Relaxed structures from a DFT study of these cases:
- (cyclopentadienyl)tris(dimethylamido)zirconium adsorbed on a full inhibitor layer of aniline (bound by aniline + OH* → C6H6N* + H2O; 4.2 per nm²) on amorphous HfO2 with 6.7 OH per nm²
- the reaction O-H* + ZrCp(NMe2)3 → O-Zr(C5H5)(NMe2)2* + HNMe2 (ZrCp(NMe2)3 = (cyclopentadienyl)tris(dimethylamido)zirconium) at a full inhibitor layer of aniline (bound by aniline + OH* → C6H6N* + H2O; 4.2 per nm²) on amorphous HfO2 with 6.7 OH per nm²
- the reaction [C6H5N]H* + ZrCp(NMe2)3 → [C6H5N]Zr(C5H5)(NMe2)2* + HNMe2 (ZrCp(NMe2)3 = (cyclopentadienyl)tris(dimethylamido)zirconium) at a full inhibitor layer of aniline (bound by aniline + OH* → C6H6N* + H2O; 4.2 per nm²) on amorphous HfO2 with 6.7 OH per nm²
- (cyclopentadienyl)tris(dimethylamido)zirconium adsorbed on a full inhibitor layer of aniline (bound by aniline + OH* → C6H6N* + H2O; 4.2 per nm²), less one molecule per cell, on amorphous HfO2 with 6.7 OH per nm²
- the reaction [C6H5N]H* + ZrCp(NMe2)3 → [C6H5N]Zr(C5H5)(NMe2)2* + HNMe2 (ZrCp(NMe2)3 = (cyclopentadienyl)tris(dimethylamido)zirconium) at a full inhibitor layer of aniline (bound by aniline + OH* → C6H6N* + H2O; 4.2 per nm²), less one molecule per cell, on amorphous HfO2 with 6.7 OH per nm²
- the reaction O-H* + ZrCp(NMe2)3 → O-Zr(C5H5)(NMe2)2* + HNMe2 (ZrCp(NMe2)3 = (cyclopentadienyl)tris(dimethylamido)zirconium) at a full inhibitor layer of aniline (bound by aniline + OH* → C6H6N* + H2O; 4.2 per nm²), less one molecule per cell, on amorphous HfO2 with 6.7 OH per nm²

They can include metastable forms and reference structures, such as a clean host or a free molecule. Learned potentials proposed many of the starting structures, and made any amorphous part.

A slab (C41H62Hf28N8O58Zr), relaxed in r2SCAN+rVV10 with the first 49 atoms held:
198
Lattice="11.0452 0 0 -0.3012 10.8186 0 0 0 35" pbc="T T F"
H 3.936 6.808 6
O 4.147 7.473 6.655
H 0.503 1.544 7.021
H 2.618 3.776 7.005
O 1.034 0.885 7.479
O 1.971 3.436 7.627
H 6.892 8.544 7.691
O 1.544 9.102 7.87
O 9.528 8.735 8.066
Hf 3.057 7.979 8.209
H 4.377 10.627 8.22
O 2.018 6.307 8.3
O 4.565 9.685 8.311
O 6.901 8.257 8.61
Hf -0.088 9.996 8.559
O 10.165 4.413 8.75
Hf 2.333 1.742 8.914
O 4.261 1.958 8.916
Hf 1.026 4.792 8.981
H 6.879 6.044 8.958
O 9.872 0.572 9.287
O 6.962 5.309 9.578
O 7.571 2.533 9.751
Hf 8.725 8.243 9.782
O 1.72 0.124 9.932
Hf 5.617 9.168 10.042
O 1.548 3.061 10.13
Hf 8.717 4.309 10.109
O 3.958 7.954 10.117
Hf 5.618 2.347 10.356
O 9.403 6.454 10.389
O 10.53 9.066 10.431
O 5.564 0.263 10.567
Hf 8.797 1.012 10.78
O 7.66 9.826 10.836
O 0.983 5.385 10.872
O 5.046 4.194 10.951
O 6.887 7.56 10.973
O 9.74 2.813 11.216
Hf 6.206 5.764 11.69
O 1.466 8.172 11.661
Hf 0.733 10.249 11.7
Hf -0.152 6.857 11.828
Hf 0.517 3.438 11.92
O 7.726 4.499 11.956
O 4.279 2.079 12.061
O 6.846 1.814 12.203
Hf 3.387 7.977 12.179
O 5.192 9.052 12.168
O 9.966 0.186 12.26
O 1.005 1.494 12.348
O 4.177 6.127 12.349
Hf 5.15 0.293 12.647
O 10.273 5.036 12.578
O 2.791 10.183 12.556
Hf 4.047 3.955 12.813
O 9.398 8.11 12.791
Hf 7.377 8.695 12.757
O 2.075 4.045 13.155
O 6.745 6.888 13.474
O 6.695 10.462 13.508
Hf 7.472 3.154 13.569
O 5.804 4.343 13.612
O 0.435 9.917 13.725
O 0.37 6.87 13.907
Hf 10.775 1.071 13.982
O -0.053 3.151 14.181
O 8.849 1.755 14.294
O 2.996 8.102 14.268
O 4.45 0.036 14.568
Hf 10.23 5.143 14.556
O 3.87 2.826 14.809
O 8.283 4.691 14.832
Hf 10.14 8.616 14.752
Hf 2.221 10.072 14.781
O 6.491 1.914 14.95
O 7.929 8.75 14.873
H 5.671 4.972 15.02
O 1.575 1.236 15.078
Hf 1.873 3.342 15.095
Hf 7.899 0.157 15.167
O 3.23 5.262 15.227
Hf 7.471 6.645 15.369
Hf 1.882 6.803 15.38
O 9.615 10.543 15.374
O 9.481 6.818 15.586
O 0.753 5.018 15.777
O 0.941 8.636 15.845
Hf 4.853 1.491 15.914
O 5.801 5.391 15.94
O 6.52 0.16 16.706
H 7.505 3.442 16.706
N 3.106 10.695 16.872
Hf 4.139 4.849 17.032
O 2.524 3.463 17.146
H 3.861 10.044 17.099
H 0.87 0.663 17.206
N 6.921 7.433 17.248
N 2.712 6.665 17.447
H 5.955 7.261 17.503
H 9.505 8.043 17.545
H 6.317 10.451 17.52
H 3.454 7.361 17.553
N 5.09 2.852 17.718
H 2.229 2.82 17.809
C 7.512 3.265 17.773
H 9.605 3.676 17.959
H 0.449 5.353 17.985
C 2.796 0.283 18.079
C 1.47 0.735 18.104
C 7.45 8.378 18.093
C 8.826 8.664 18.117
H 4.393 2.54 18.399
C 6.322 2.938 18.43
C 8.694 3.406 18.488
C 1.842 6.884 18.552
H 6.059 5.849 18.735
C 0.684 6.117 18.716
N 5.065 5.642 18.763
C 9.336 9.662 18.929
H 10.405 9.827 18.933
H 5.569 8.846 19.04
C 6.625 9.107 18.979
C 3.522 0.326 19.283
C 0.916 1.25 19.274
H 10.932 1.592 19.255
H 4.252 10.798 19.293
H 3.033 8.47 19.381
H 2.762 4.514 19.493
C 2.133 7.872 19.493
C 8.502 10.425 19.74
C 6.354 2.74 19.814
C -0.145 6.335 19.808
C 7.145 10.126 19.77
C 8.717 3.225 19.868
H 9.997 5.744 19.912
C 4.646 5.423 20.061
H 5.432 2.515 20.343
C 3.416 4.789 20.317
H 9.201 0.401 20.358
H 9.638 3.354 20.425
H 6.48 10.694 20.409
C 2.953 0.808 20.453
C 1.647 1.289 20.454
C 7.538 2.889 20.522
C 1.3 8.085 20.581
C 0.158 7.312 20.75
H 6.391 6.264 21.003
C 5.433 5.778 21.173
H 1.551 8.862 21.295
H 3.536 0.807 21.368
H 1.206 1.673 21.365
H 5.446 8.82 21.499
H 7.531 2.761 21.599
C 2.992 4.532 21.61
H 10.547 7.478 21.594
H 2.03 4.056 21.764
H 8.238 8.28 21.863
C 4.894 9.315 22.284
H 6.234 0.466 22.514
C 5.01 5.501 22.463
C 3.787 4.875 22.698
H 7.882 9.808 22.674
H 3.396 7.776 22.829
C 8.265 8.797 22.836
C 5.157 10.598 22.825
C 3.815 8.756 23.001
H 9.324 8.899 23.124
H 8.024 6.168 23.156
H 5.634 5.791 23.301
H 3.459 4.67 23.708
C 4.526 0.018 23.866
N 7.506 8.101 23.851
C 3.398 9.699 23.974
C 8.039 6.776 24.076
H 9.086 6.82 24.414
H 4.479 0.906 24.478
Zr 5.813 8.97 24.646
H 2.601 9.562 24.69
H 7.462 6.247 24.838
H 3.055 7.064 25.021
H 8.623 10.302 25.303
H 8.312 1.098 25.72
N 4.934 7.533 25.83
H 3.82 5.748 25.919
C 3.671 6.838 25.891
C 8.286 0.031 25.999
N 6.644 10.315 25.985
H 5.994 1.258 26.701
H 3.104 7.103 26.797
C 6.089 0.182 26.926
H 6.718 7.723 26.942
H 4.781 10.571 26.922
H 6 6.103 26.975
C 5.769 7.179 26.968
H 8.438 10.774 27
H 5.277 7.418 27.923
H 6.473 0.1 27.954

A slab (C41H62Hf28N8O58Zr), relaxed in r2SCAN+rVV10 with the first 49 atoms held:
198
Lattice="11.0452 0 0 -0.3012 10.8186 0 0 0 35" pbc="T T F"
H 3.936 6.808 6
O 4.147 7.473 6.655
H 0.503 1.544 7.021
H 2.618 3.776 7.005
O 1.034 0.885 7.479
O 1.971 3.436 7.627
H 6.892 8.544 7.691
O 1.544 9.102 7.87
O 9.528 8.735 8.066
Hf 3.057 7.979 8.209
H 4.377 10.627 8.22
O 2.018 6.307 8.3
O 4.565 9.685 8.312
O 6.901 8.257 8.61
Hf -0.088 9.996 8.559
O 10.165 4.413 8.75
Hf 2.333 1.742 8.914
O 4.261 1.958 8.916
Hf 1.026 4.792 8.981
H 6.879 6.044 8.958
O 9.872 0.572 9.287
O 6.962 5.309 9.578
O 7.571 2.533 9.751
Hf 8.725 8.243 9.782
O 1.72 0.124 9.932
Hf 5.617 9.168 10.042
O 1.548 3.061 10.13
Hf 8.717 4.309 10.109
O 3.958 7.954 10.117
Hf 5.618 2.347 10.356
O 9.403 6.454 10.389
O 10.53 9.066 10.431
O 5.564 0.263 10.567
Hf 8.797 1.012 10.78
O 7.66 9.826 10.836
O 0.983 5.385 10.872
O 5.046 4.194 10.951
O 6.887 7.56 10.973
O 9.74 2.813 11.216
Hf 6.206 5.764 11.69
O 1.466 8.172 11.661
Hf 0.733 10.249 11.7
Hf -0.152 6.857 11.828
Hf 0.517 3.438 11.92
O 7.726 4.499 11.956
O 4.279 2.079 12.061
O 6.846 1.814 12.203
Hf 3.387 7.977 12.179
O 5.192 9.052 12.168
O 9.964 0.186 12.263
O 1.002 1.494 12.347
O 4.178 6.127 12.352
Hf 5.146 0.291 12.647
O 10.275 5.035 12.582
O 2.792 10.184 12.555
Hf 4.046 3.954 12.815
O 9.399 8.11 12.791
Hf 7.378 8.698 12.754
O 2.074 4.039 13.156
O 6.746 6.892 13.474
O 6.694 10.463 13.507
Hf 7.473 3.154 13.567
O 5.805 4.345 13.613
O 0.435 9.918 13.726
O 0.369 6.87 13.909
Hf 10.779 1.073 13.984
O -0.05 3.153 14.192
O 8.851 1.758 14.293
O 2.997 8.099 14.267
O 4.455 0.028 14.57
Hf 10.231 5.144 14.561
Hf 10.141 8.617 14.749
O 3.872 2.823 14.811
O 8.283 4.698 14.83
Hf 2.222 10.074 14.783
O 7.933 8.756 14.868
O 6.492 1.912 14.951
H 5.677 4.983 15.001
O 1.584 1.235 15.07
Hf 1.876 3.35 15.102
Hf 7.9 0.161 15.164
O 3.222 5.251 15.216
Hf 7.475 6.654 15.367
Hf 1.883 6.804 15.378
O 9.616 10.546 15.38
O 9.482 6.823 15.591
O 0.75 5.023 15.791
O 0.942 8.635 15.844
Hf 4.852 1.487 15.913
O 5.801 5.407 15.923
O 6.527 0.156 16.71
H 7.516 3.453 16.684
N 3.086 10.695 16.871
Hf 4.154 4.851 17.02
H 0.794 0.496 17.138
H 3.838 10.053 17.134
O 2.535 3.47 17.155
N 6.92 7.455 17.24
N 2.752 6.685 17.426
H 5.939 7.325 17.462
H 3.498 7.383 17.488
H 6.33 10.446 17.523
H 9.517 7.959 17.605
N 5.107 2.856 17.703
C 7.527 3.273 17.749
H 2.198 2.868 17.834
H 9.621 3.683 17.928
C 2.733 0.31 18.047
C 1.381 0.676 18.027
H 0.509 5.393 18.059
C 7.464 8.362 18.118
C 8.851 8.583 18.188
H 4.409 2.549 18.384
C 6.34 2.944 18.41
C 8.712 3.413 18.46
H 6.07 5.875 18.647
C 1.944 6.904 18.574
N 5.088 5.631 18.739
C 0.789 6.144 18.787
H 5.577 8.896 19.022
C 6.646 9.106 18.998
C 0.785 1.258 19.142
H 10.783 1.533 19.089
C 9.383 9.522 19.056
H 10.459 9.637 19.096
H 4.481 0.173 19.308
C 3.436 0.473 19.254
H 3.185 8.475 19.355
C 2.289 7.882 19.509
H 2.909 4.423 19.694
C 6.377 2.745 19.793
C 8.742 3.224 19.838
C 7.191 10.066 19.844
C 0.017 6.358 19.922
C 8.561 10.293 19.873
C 4.737 5.521 20.069
H 10.159 5.775 20.064
C 1.502 1.448 20.318
H 5.456 2.525 20.324
C 2.827 1.028 20.373
H 9.666 3.346 20.391
H 9.279 0.223 20.535
C 7.565 2.888 20.497
C 3.566 4.842 20.453
H 6.534 10.648 20.476
C 1.516 8.088 20.642
H 6.454 6.579 20.815
C 0.376 7.321 20.858
C 5.544 6.053 21.091
H 1.032 1.894 21.186
H 3.394 1.133 21.29
H 1.81 8.853 21.351
H 7.564 2.757 21.574
H 10.808 7.486 21.735
H 5.35 9.014 21.672
C 3.218 4.711 21.787
H 2.302 4.19 22.045
H 6.014 0.845 22.119
C 5.194 5.913 22.424
H 7.778 9.043 22.445
C 4.851 9.624 22.412
H 8.001 7.291 22.541
C 5.338 0.187 22.647
C 4.029 5.24 22.788
C 8.082 8.23 23.112
H 5.827 6.355 23.186
H 9.15 8.379 23.339
H 3.557 8.127 23.42
C 3.902 9.149 23.351
C 4.496 0.566 23.724
H 3.754 5.137 23.831
H 8.333 2.271 23.901
H 4.41 1.557 24.145
H 6.566 2.252 24.062
C 3.489 10.24 24.15
N 7.283 8.206 24.32
C 7.497 1.994 24.565
H 7.567 6.139 24.694
Zr 5.989 9.782 24.7
H 9.661 0.511 24.863
N 7.542 0.594 24.912
H 2.78 10.199 24.963
C 7.678 7.12 25.186
C 8.819 0.275 25.532
H 7.583 2.633 25.457
H 8.737 7.203 25.48
H 8.58 10.031 25.782
H 4.331 7.72 25.934
H 7.077 7.113 26.096
H 8.969 0.847 26.46
N 5.422 9.379 26.632
C 4.502 8.286 26.857
H 3.523 8.634 27.221
H 6.641 0.151 27.631
H 4.894 7.576 27.601
C 5.66 10.142 27.836
H 4.728 10.561 28.247
H 6.106 9.516 28.624

A slab (C41H62Hf28N8O58Zr), relaxed in r2SCAN+rVV10 with the first 49 atoms held:
198
Lattice="11.0452 0 0 -0.3012 10.8186 0 0 0 35" pbc="T T F"
H 3.936 6.808 6
O 4.147 7.473 6.655
H 0.503 1.544 7.021
H 2.618 3.776 7.005
O 1.034 0.885 7.479
O 1.971 3.436 7.627
H 6.892 8.544 7.691
O 1.544 9.102 7.87
O 9.528 8.735 8.066
Hf 3.057 7.979 8.209
H 4.377 10.627 8.22
O 2.018 6.307 8.3
O 4.565 9.685 8.312
O 6.901 8.257 8.61
Hf -0.088 9.996 8.559
O 10.165 4.413 8.75
Hf 2.333 1.742 8.914
O 4.261 1.958 8.916
Hf 1.026 4.792 8.981
H 6.879 6.044 8.958
O 9.872 0.572 9.287
O 6.962 5.309 9.578
O 7.571 2.533 9.751
Hf 8.725 8.243 9.782
O 1.72 0.124 9.932
Hf 5.617 9.168 10.042
O 1.548 3.061 10.13
Hf 8.717 4.309 10.109
O 3.958 7.954 10.117
Hf 5.618 2.347 10.356
O 9.403 6.454 10.389
O 10.53 9.066 10.431
O 5.564 0.263 10.567
Hf 8.797 1.012 10.78
O 7.66 9.826 10.836
O 0.983 5.385 10.872
O 5.046 4.194 10.951
O 6.887 7.56 10.973
O 9.74 2.813 11.216
Hf 6.206 5.764 11.69
O 1.466 8.172 11.661
Hf 0.733 10.249 11.7
Hf -0.152 6.857 11.828
Hf 0.517 3.438 11.92
O 7.726 4.499 11.956
O 4.279 2.079 12.061
O 6.846 1.814 12.203
Hf 3.387 7.977 12.179
O 5.192 9.052 12.168
O 9.965 0.186 12.26
O 1.004 1.493 12.348
O 4.177 6.127 12.35
Hf 5.15 0.293 12.647
O 10.274 5.036 12.579
O 2.791 10.182 12.555
Hf 4.047 3.956 12.813
O 9.399 8.11 12.789
Hf 7.377 8.697 12.756
O 2.075 4.04 13.156
O 6.746 6.89 13.473
O 6.695 10.462 13.509
Hf 7.473 3.154 13.569
O 5.804 4.341 13.611
O 0.436 9.917 13.725
O 0.371 6.87 13.907
Hf 10.775 1.071 13.983
O -0.054 3.151 14.184
O 8.849 1.754 14.295
O 2.995 8.102 14.268
O 4.45 0.035 14.567
Hf 10.229 5.143 14.558
Hf 10.141 8.616 14.75
O 3.87 2.829 14.818
O 8.283 4.692 14.831
Hf 2.221 10.072 14.781
O 6.491 1.911 14.949
O 7.932 8.753 14.869
H 5.675 4.975 15.015
O 1.575 1.235 15.08
Hf 1.872 3.343 15.098
Hf 7.901 0.156 15.169
O 3.227 5.263 15.218
Hf 7.471 6.65 15.368
Hf 1.88 6.803 15.381
O 9.616 10.543 15.374
O 9.481 6.82 15.586
O 0.751 5.018 15.779
O 0.941 8.636 15.845
Hf 4.855 1.488 15.915
O 5.803 5.395 15.934
O 6.522 0.159 16.709
H 7.509 3.435 16.696
N 3.106 10.688 16.87
Hf 4.138 4.846 17.022
H 3.864 10.039 17.099
H 0.864 0.635 17.222
O 2.521 3.469 17.155
N 6.914 7.453 17.237
N 2.71 6.65 17.452
H 5.952 7.268 17.498
H 9.491 8.103 17.51
H 6.315 10.45 17.524
H 3.45 7.348 17.563
N 5.094 2.853 17.713
H 2.219 2.835 17.822
C 7.517 3.26 17.762
H 9.612 3.662 17.943
H 0.489 5.279 18.028
C 2.806 0.293 18.076
C 1.477 0.735 18.109
C 7.438 8.393 18.09
C 8.809 8.703 18.101
H 4.398 2.546 18.396
C 6.328 2.939 18.422
C 8.701 3.398 18.475
C 1.822 6.88 18.54
H 6.086 5.811 18.646
N 5.087 5.642 18.729
C 0.687 6.085 18.723
C 9.314 9.69 18.93
H 10.381 9.872 18.922
C 6.612 9.094 18.999
H 5.561 8.816 19.069
H 4.579 0.02 19.274
C 3.548 0.366 19.268
C 0.94 1.284 19.271
H 10.954 1.619 19.26
H 2.948 8.541 19.312
C 2.065 7.921 19.437
H 2.814 4.588 19.665
C 6.361 2.746 19.807
C -0.174 6.335 19.785
C 7.128 10.098 19.81
C 8.481 10.417 19.774
C 8.726 3.219 19.855
H 9.984 5.723 19.901
C 4.737 5.504 20.059
H 5.44 2.528 20.339
H 9.176 0.385 20.404
C 2.998 0.887 20.431
C 1.692 1.369 20.437
H 9.648 3.346 20.411
C 3.519 4.907 20.43
C 7.547 2.891 20.513
C 1.199 8.169 20.491
H 6.462 10.643 20.467
C 0.073 7.374 20.675
H 6.554 6.362 20.824
C 5.603 5.908 21.09
H 1.407 8.995 21.162
H 3.596 0.917 21.336
H 1.267 1.789 21.34
H 10.431 7.574 21.487
H 7.54 2.767 21.59
H 5.488 8.764 21.637
C 3.183 4.732 21.764
H 2.23 4.278 22.012
C 4.9 9.354 22.323
C 5.269 5.716 22.421
H 7.649 8.962 22.384
H 6.434 0.373 22.649
H 8.095 7.26 22.603
H 3.173 8.018 22.68
C 4.056 5.127 22.773
C 3.671 8.954 22.885
C 5.235 10.625 22.854
C 8.007 8.235 23.113
H 5.954 6.048 23.194
H 9.028 8.531 23.404
C 4.504 0.193 23.746
H 3.796 4.988 23.815
C 3.237 9.976 23.765
H 4.472 1.109 24.316
N 7.139 8.161 24.263
H 2.336 9.961 24.361
H 2.574 7.296 24.718
H 7.741 6.196 24.8
Zr 5.366 9.052 24.84
C 7.656 7.208 25.228
H 8.657 7.498 25.584
C 2.903 7.149 25.745
H 8.141 10.298 25.77
H 2.957 6.063 25.922
N 4.177 7.787 25.993
H 7.809 1.097 26.142
H 7.006 7.136 26.105
N 6.115 10.322 26.285
C 7.756 0.03 26.415
H 2.119 7.536 26.418
H 5.44 1.283 26.915
H 4.17 10.618 27.024
C 5.482 0.204 27.139
C 4.599 7.515 27.357
H 4.786 6.442 27.518
H 7.816 10.768 27.451
H 5.513 8.06 27.603
H 3.827 7.82 28.082
H 5.755 0.104 28.2

A slab (C41H62Hf28N8O58Zr), relaxed in r2SCAN+rVV10 with the first 49 atoms held:
198
Lattice="11.0452 0 0 -0.3012 10.8186 0 0 0 35" pbc="T T F"
H 3.936 6.808 6
O 4.147 7.473 6.655
H 0.503 1.544 7.021
H 2.618 3.776 7.005
O 1.034 0.885 7.479
O 1.971 3.436 7.627
H 6.892 8.544 7.691
O 1.544 9.102 7.869
O 9.528 8.735 8.066
Hf 3.057 7.979 8.209
H 4.377 10.627 8.22
O 2.018 6.307 8.3
O 4.565 9.685 8.311
O 6.901 8.257 8.61
Hf -0.088 9.996 8.559
O 10.165 4.413 8.75
Hf 2.333 1.742 8.914
O 4.261 1.958 8.916
Hf 1.026 4.792 8.981
H 6.879 6.044 8.958
O 9.872 0.572 9.287
O 6.962 5.309 9.578
O 7.571 2.533 9.751
Hf 8.725 8.243 9.782
O 1.72 0.124 9.932
Hf 5.617 9.168 10.042
O 1.548 3.061 10.13
Hf 8.717 4.309 10.109
O 3.958 7.954 10.117
Hf 5.618 2.347 10.356
O 9.403 6.454 10.389
O 10.53 9.066 10.431
O 5.564 0.263 10.567
Hf 8.797 1.012 10.78
O 7.66 9.826 10.836
O 0.983 5.385 10.872
O 5.046 4.194 10.951
O 6.887 7.56 10.973
O 9.74 2.813 11.216
Hf 6.206 5.764 11.69
O 1.466 8.172 11.661
Hf 0.733 10.249 11.7
Hf -0.152 6.857 11.828
Hf 0.517 3.438 11.92
O 7.726 4.499 11.956
O 4.279 2.079 12.061
O 6.846 1.814 12.203
Hf 3.387 7.977 12.179
O 5.192 9.052 12.168
O 9.97 0.185 12.249
O 1.006 1.504 12.382
O 4.134 6.14 12.357
O 10.308 5.053 12.634
O 2.78 10.154 12.593
Hf 5.183 0.332 12.662
Hf 4.004 3.95 12.738
O 9.387 8.095 12.775
Hf 7.35 8.695 12.767
O 2.042 4.082 13.186
O 5.767 4.394 13.517
O 6.736 6.897 13.459
O 6.654 10.462 13.55
Hf 7.4 3.192 13.611
O 0.411 9.893 13.723
Hf 10.709 1.057 13.986
O 0.403 6.925 13.95
O 8.786 1.749 14.271
O -0.073 3.12 14.287
O 3.015 8.063 14.344
O 4.358 0.29 14.526
O 3.853 2.997 14.614
Hf 10.322 5.137 14.598
Hf 10.066 8.597 14.716
Hf 2.233 10.149 14.728
O 8.341 4.7 14.791
O 7.919 8.744 14.852
O 6.388 2.001 14.997
O 1.538 1.144 15.104
Hf 1.924 3.174 15.139
Hf 7.836 0.2 15.202
H 5.529 5.011 15.166
Hf 7.417 6.604 15.377
O 9.566 10.546 15.358
Hf 1.811 7.006 15.506
O 1.101 5.034 15.606
O 9.516 6.81 15.612
O 0.909 8.683 15.909
Hf 4.673 1.71 16
O 5.787 5.513 15.962
H 7.136 3.644 16.537
H 4.145 10.07 16.601
O 6.418 0.128 16.677
N 3.278 10.593 16.747
H 9.565 3.44 16.756
O 2.954 2.965 16.932
H 9.02 9.136 17.081
N 6.902 7.47 17.259
C 7.554 3.14 17.392
C 8.925 3.047 17.541
N 2.825 6.16 17.469
H 6.298 10.526 17.527
H 6.101 6.964 17.627
H 3.485 6.882 17.772
H 1.308 0.52 17.948
H 0.82 4.378 17.881
C 8.491 9.159 18.019
N 5.307 2.497 18.05
C 2.958 10.457 18.1
C 1.59 6.37 18.192
C 7.368 8.335 18.211
C 6.695 2.555 18.33
C 0.619 5.365 18.279
Hf 3.787 4.252 18.37
H 6.297 5.075 18.398
C 2.03 0.06 18.616
H 4.831 9.514 18.578
H 4.886 1.832 18.707
C 9.483 2.511 18.694
H 10.557 2.486 18.828
C 1.32 7.593 18.8
H 2.069 8.365 18.76
H 9.88 10.537 18.835
H 9.692 4.854 18.89
C 10.437 5.632 18.867
N 5.518 5.239 19.033
C 3.879 9.853 18.971
C 9.006 9.932 19.044
C 10.173 6.859 19.449
C 0.12 7.821 19.443
C 7.26 2.032 19.49
C 6.74 8.432 19.472
H 5.843 7.854 19.641
C 8.635 2.064 19.693
H 7.999 4.844 19.922
H 9.214 7.061 19.908
H -0.05 8.763 19.934
C 1.425 10.623 19.945
O 3.078 3.994 20.092
H 6.625 1.574 20.236
H 1.078 2.161 20.238
H 0.751 0.079 20.327
C 6.01 5.555 20.289
C 3.566 9.608 20.297
C 8.453 9.9 20.318
C 7.291 9.161 20.511
H 9.048 1.714 20.629
C 7.353 5.339 20.637
H 3.721 1.544 20.728
H 0.004 4.531 20.778
C 2.323 9.983 20.79
H 1.962 6.095 20.853
H 4.287 9.104 20.932
H 5.149 3.361 20.962
H 4.152 6.354 20.992
H 8.898 10.451 21.138
C 0.785 2.501 21.216
H 5.252 0.865 21.319
C 5.183 6.157 21.251
C 0.226 3.765 21.502
H 6.815 9.131 21.486
C 4.429 1.548 21.557
N 4.875 2.913 21.833
C 1.859 6.574 21.829
H 2.377 7.54 21.771
H 2.048 9.766 21.815
C 7.855 5.759 21.859
H 0.787 6.786 21.977
H 8.903 5.593 22.082
H 6.893 2.42 22.261
Zr 2.629 3.786 22.323
H 3.935 1.149 22.449
C 0.993 1.828 22.443
C 5.687 6.567 22.475
H 1.401 0.838 22.57
C 6.027 2.891 22.739
C 7.031 6.384 22.791
C 0.076 3.874 22.898
N 2.396 5.746 22.885
H 6.298 3.903 23.027
H 5.016 7.043 23.183
H 10.754 4.736 23.434
C 0.556 2.689 23.481
H 5.76 2.317 23.624
H 7.425 6.718 23.743
N 3.328 3.23 24.245
C 2.086 6.321 24.171
H 1.02 6.592 24.241
H 4.559 4.95 24.286
H 2.657 7.248 24.343
H 0.592 2.483 24.538
H 2.478 1.331 24.604
C 4.279 4.102 24.914
H 2.309 5.628 24.979
C 3.11 2.076 25.086
H 5.201 3.579 25.205
H 4.063 1.581 25.338
H 3.852 4.504 25.847
H 2.641 2.345 26.048
